At the BEEF-vdW level, GaSc₃O (Pm3̄m, #221) (remark: without LO-TO splitting) shows a highest zone-center phonon of 501 cm⁻¹. At the PBEsol level, ordered Ba₀.₅Sr₀.₅NiSi (P4mm, #99) (cell parameters taken from BaCaNi₂Si₂) shows a density of states within about 0.2 eV of the Fermi level of 0.730 states/eV per atom, a Drude plasma energy (mean over directions) of 3.928 eV, a Drude plasma energy (in the basal plane) of 4.448 eV, a Drude plasma energy (along c) of 2.592 eV, a resistivity times mean free path, ρλ (mean over directions) of 14.86 10⁻¹⁶ Ω m² and a resistivity times mean free path, ρλ (in the basal plane) of 12.11 10⁻¹⁶ Ω m². At the r²SCAN level, ordered ZnS₀.₂₅Se₀.₇₅ (P3m1, #156) shows a lattice constant a of 3.951 Å, a lattice constant c of 12.98 Å, a density of 5.018 g/cm³, a mean distance to the nearest neighbour of 2.406 Å, a shortest distance from S to its first shell of neighbours of 2.337 Å and a longest distance from S to its first shell of neighbours of 2.388 Å. According to r²SCAN, SrTiIrGa (F-43m) has a hole mass (harmonic mean over directions) of 0.484 m_e, a shear modulus (Hill average) of 8.40 GPa, a Young's modulus (Hill average) of 24.60 GPa, an elastic constant C11 of 165.0 GPa and an elastic constant C12 of 90.74 GPa. At the r²SCAN level, RuW₄Ta₃ (Pmm2, #25) shows a formation energy of 0.07 eV per atom. At the LDA level, PdTa₃ (Pm3̄n, #223) shows a density of states within about 0.2 eV of the Fermi level of 1.036 states/eV per atom. According to SevenNet-l3i5 (machine-learned potential), ordered Mg₀.₆Zn₀.₄Se (I4̄m2, #119) has a volume of 25.7 Å³ per atom. At the r²SCAN level, B19 TiPt (Pmma) (+2.25% shear strain between [100] and [010]) (remark: without LO-TO splitting) shows a highest zone-center phonon of 257 cm⁻¹. According to HSEsol, iron monophosphide (FeP) (I4₁md, #109) has a theoretical band gap of 0.00 eV. According to PBEsol, CuAuCo (P3m1, #156) (+2% isotropic strain within the (112̄0) plane) has a lowest optical phonon at the zone centre (negative if imaginary) of 69.54 cm⁻¹. At the PET-OMAD-S (machine-learned potential) level, InTeS (Cmcm, #63) (under an applied pressure of 4.5 GPa) shows a volume of 23.6 Å³ per atom. According to HISS, Zr₃CN (R3̄, #148) has a density of states within about 0.2 eV of the Fermi level of 0.485 states/eV per atom.